crystal; symmetry; case; theory; result
Pt₇Fe₂; #162; +0.5% [0001] uniaxial strain; PBEsol; mean transverse strain -0.152 %
Ti4GeC2P; P-6m2; -; LAK; density of states within about 0.2 eV of the Fermi level 0.368 states/eV per atom